First-principles data

PET-OMAD-S (machine-learned potential) gives IrLiTe2 (P-3m1) (+6.75% shear strain between [11-20] and [1-100]) a lowest optical phonon at the zone centre (negative if imaginary) of 138.6 cm⁻¹.
DFT (PBEsol) predicts that AgLuFr2Br6 (Fm-3m) has a volume of 33.7 Å³/atom.